Calculated properties

Formula; Symmetry; System; observed; Method; Result
Si (silicon); -; In_Si defect, substituted fraction x = 1/32; -; PBE; "a 5.502 angstrom; average distance from the impurity site to the 4 nearest atoms 2.550 angstrom; relative change in volume per atom 1.822 %"
β-tin-type indium antimonide; -; Sn_Sb defect, doped with 6.25% tin and biaxially strained by -0.8% in the (001) plane; -; PBEsol; "a 5.763 angstrom; lattice parameter c 3.199 angstrom; average distance from the impurity site to the 6 nearest atoms 3.049 angstrom; relative change in volume per atom 0.669 %"
pyrite copper disulfide; -; Se_S defect, substituted fraction x = 1/16; -; PBEsol; "a 5.743 angstrom; average distance from the dopant site to its nearest neighbor 2.185 angstrom; relative change in volume per atom 1.203 %"
ordered InP0.6As0.4; Cm; -; -; PBEsol; "a 7.304 angstrom; lattice parameter b 4.217 angstrom; lattice parameter c 17.38 angstrom"
Rb2KAsF6; Fm-3m; -; -; r²SCAN; "a 9.075 angstrom; volumetric mass density 3.546 g/cc; average nearest-neighbor distance ⟨d_NN⟩ 2.325 angstrom; average nearest-neighbor distance for fluorine atoms 2.047 angstrom"
Ta2TiC3; P-3m1; -; -; PBEsol; "a 3.111 angstrom; lattice parameter c 7.597 angstrom"
Ta7TiC8; Pmmm; W substituting for Ta (site 3 of 4), 7.14% W; -; PBE; "a 3.152 angstrom; lattice parameter b 4.456 angstrom; lattice parameter c 12.60 angstrom; average distance from the impurity site to the 6 nearest atoms 2.225 angstrom; relative change in volume per atom -0.435 %"
MnP (manganese phosphide); Pnma; -; a = 5.91 Å (oP8, on the paper's own axes), density 5.776 g/cm³ (X-ray); PBEsol; "a 5.143 angstrom; lattice parameter b 3.071 angstrom; lattice parameter c 5.796 angstrom; volumetric mass density 6.234 g/cc; average nearest-neighbor distance ⟨d_NN⟩ 2.242 angstrom; separation of the closest pair of atoms 2.242 angstrom"